Simulation summary

gaseous TeH(NHtBu), name: (tert-butylamido)hydridotellurium by G0W0@ωB97X-D3(BJ)//ωB97X-D3(BJ) (remark: not checked against measurements) => binding energy of occupied level 2 counted down from the HOMO, degenerate levels counted once 9.2 eV, binding energy of occupied level 3 counted down from the HOMO, degenerate levels counted once 11.0 eV, binding energy of occupied level 4 counted down from the HOMO, degenerate levels counted once 11.9 eV, binding energy of occupied level 5 counted down from the HOMO, degenerate levels counted once 12.3 eV, binding energy of occupied level 6 counted down from the HOMO, degenerate levels counted once 12.9 eV, binding energy of occupied level 7 counted down from the HOMO, degenerate levels counted once 13.3 eV
monoclinic HfO2 (P21/c), sulfur incorporated on the oxygen sublattice complexed with a missing oxygen atom, most stable configuration of each charge state by r2SCAN (remark: the supercell may bias an open shell's anisotropy; not checked against measurements) => min eig(Pij), elastic dipole tensor, q = +1, EF − E_VBM = 0 (positive for expansion) -2.5 eV, intermediate principal value of the force dipole tensor (elastic dipole, positive for dilation of the crystal) in the +1 charge state, EF at the valence band top 7.7 eV, largest principal value of the elastic dipole tensor in charge state +1 with the Fermi level at the VBM (positive for lattice expansion) 12.6 eV
pristine Mo(110) slab, band of the symmetric Ru-C stretch of CH2 bonded to C and Ru (one mode per cell) at the reacting site after the step Ru(dmbd)(CO)3 → Ru(dmbd)(CO)2* + CO* (dmbd = 2,3-dimethylbutadiene), cell area 1.1 nm² by rev-vdW-DF2 (remark: the product may have lower forms) => average length of the stretching bonds 2.189 Å
SiH2Cl2(ads) → SiHCl2(ads) + H(ads) on Si-terminated IrSi(011), axes b < a < c, at an F precoverage of 10.2 nm⁻², surface cell area 1.57 nm² by r²SCAN+rVV10//rev-vdW-DF2 (remark: the same calculation in rev-vdW-DF2 missed its lab check on clean surfaces' barriers; the layer has a lower arrangement that the search missed; the surface itself rearranges; counts from the reactant's rearranged layer; the search may have missed a lower arrangement of the layer; may include a further rebuilding of the surface) => Ea,app (from the gas-phase reactant) 0.21 eV
the reaction NH3* → NH2* + H* on Ir(111) precovered with 1.2 (Cp) per nm², 1.61 nm² cell by RPBE//rev-vdW-DF2 (remark: any barrier to entering the layer is left out) => Ea,app (from the gas-phase reactant) 0.80 eV
aqueous reaction Si(CH3)(OH)2-OSiH3 + H2O (Si–O cleavage, low-k organosilicate cluster model), 6 additional explicit water molecules, pure water, direct pathway without an adduct, not the lowest path found by r²SCAN-D4/SMD//B3LYP-D4 (remark: this method missed its lab check) => maximum Gibbs energy rise from the reactants or any minimum to a later transition state at 25 °C 92.8 kJ mol⁻¹
amorphous SiO2 with 4.1 OH per nm², Si atom (in C2H8NSi; bonded to 2 H and N, and to O of the surface) of the adsorbed product of the step O-SiH2(NEt2)* → O-SiH2(NHEt)* + CH2=CH2 (earlier: SiH2(NEt2)2 binds at O-H and loses NEt2 as HNEt2), coverage 0.69 per nm² by HSE06 ΔSCF on r²SCAN+rVV10 geometries (remark: its lab check passed, but had no case like this; one small patch, and a learned potential made the glass; the surface is metastable, as it has a lower form; the product may have lower forms) => EB(Si 2p3/2) (adsorbate-free surface E_vac = 0, calibrated to one experimental line) 107.57 eV, silicon 2p3/2 core-electron binding energy shift (ΔCEBE) from the same level in the substrate -1.35 eV
reaction Ru(CH2CHCHCH2)(PhEt)* → Ru(CH2CHCHCH)(PhEt)* + H* on Ru(0001) precovered with 7.5 NH per nm², 1.59 nm² cell, PhEt: ethylbenzene by rev-vdW-DF2 (remark: the layer has a lower arrangement that the search missed; the barrier may be far too high, as the path may not begin at the reactant's lowest pose) => zero-point energy correction to the forward activation energy -0.16 eV
ZnSe (F-43m) with I on 3.12% of the Se sites (6.9×10²⁰ cm⁻³), periodic array of neutral dopants, at the undoped r2SCAN lattice, no spin-orbit coupling by TASK on r²SCAN geometries (remark: not checked against measurements) => root-mean-square matrix element for electron scattering by dopants, multiplied by the cell volume, at wavevector transfer 0.55 Å⁻¹ and 1.38 eV from the band edge 28 eV Å³
NH2/NH-terminated a-Si3N4 (4.3 NH2 nm⁻², 4.3 NH nm⁻²), etch step (*N)3Si(NH2) + HF(g) → (*N)3SiF + NH3(g) (HF replacing NH2, with a neighbouring group of the surface as the proton's relay), at the Si atom initially coordinated to four N atoms at 1.72, 1.75, 1.77 and 1.77 Å, breaking the 1.72 Å bond, 1.16 nm² supercell by r²SCAN+rVV10 (remark: not checked against measurements; its edge-sharing tetrahedra may be unusually reactive; one patch of a glass that a learned potential made; one site of one small amorphous model; the surface is metastable, as it has a lower form) => overall reaction energy (isolated reactants to isolated products) -1.06 eV, ΔE_rxn from isolated reactants to adsorbed products (before desorption) -1.30 eV, E_des of the gaseous product 0.24 eV
the product complex of the gas-phase ligand exchange Al(CH3)2Cl + SiH2I2 → Al(CH3)ClI + SiH2ICH3, singlet by PBE0-D3(BJ)//ωB97X-D3(BJ) (remark: not checked against measurements) => H(298 K) − ΣH(free reactants, 298 K) -123.0 kJ mol⁻¹
protolytic elimination of HCl from SiH2Cl2 + H2 to form SiH3Cl in the gas phase by ωB97X-D3(BJ) => singlet TS entropy relative to isolated reactants (T = 298 K, p = 1 bar) -111.6 J/(mol K), vibrational zero-point component of Δ‡H on the singlet PES referenced to the separated reactants 10.9 kJ mol⁻¹
amorphous In-Zn oxide (In:Zn = 1:3), H atom (of a hydroxyl; nearest O at 0.986 and 1.91 Å; its O has Zn at 2.09 Å (which has 4 O), In at 2.19 Å (6 O), In at 2.34 Å (6 O)) at interstitial H (charge +1; as a hydroxyl; nearest metals Zn at 2.4 Å, Zn at 2.4 Å, Zn at 2.6 Å, In at 2.6 Å and In at 2.9 Å) by LAK on r²SCAN geometries (remark: such values missed their lab check, which had only other elements; a learned potential made the glass) => ²H quadrupolar coupling constant (C_Q) 0.234 MHz, EFG tensor asymmetry 0.04
water attack on cluster-modeled Sc2O3 (ScCl2(H2O)-OSc(OH)2(H2O)) with Sc-O bond rupture in aqueous solution, hydrolysis pathway, in pure water, 3 extra water molecules treated explicitly by ωB97M-V/C-PCM//B3LYP-D4 (remark: this method missed its lab check; the change with temperature is unreliable; the metal has fewer neighbors than in many solids, so may react far more easily than its film; the metal may hold too few waters; ωB97M-V's barriers on metals are below measured ones; forms with a further bridge, which can be much lower, were left out) => log10 of the pseudo-first-order Eyring rate constant per bond in s⁻¹ at 80 °C in pure water 3.0, log10 of the pseudo-first-order Eyring rate constant per bond in s⁻¹ at 160 °C in pure water 4.5
NaTaO3 (perovskite), 0% biaxial strain in the (111) film plane, Pnma symmetry by PBEsol (remark: not checked against measurements; functionals give different space groups) => softest optical mode frequency at Γ (20 atoms per cell, LO-TO splitting not included) 59 cm⁻¹, highest zone-centre optical phonon frequency in the 20-atom cell without LO-TO splitting 939 cm⁻¹
2H-MoS2 (P63/mmc) doped on the S site to F/(F + S) = 6.25% (2.3×10²¹ cm⁻³), bulk vdW solid, neutral dopant array, undoped-host lattice parameters from r2SCAN+rVV10, site point group m, SOC off by HSE06 on r²SCAN+rVV10 geometries (remark: not checked against measurements; another form is close in energy, and other methods may prefer it) => valence-band shift ΔEv relative to the undoped crystal, aligned at the host cores -0.054 eV, unfolded spectral weight of the valence band maximum 95 %, F character at the top of the valence band 0.5 %, VBM spin splitting (minority − majority) 0.049 eV, ΔEC on doping (host-core aligned) 0.012 eV, retained spectral weight at the conduction band minimum (CBM) 86 %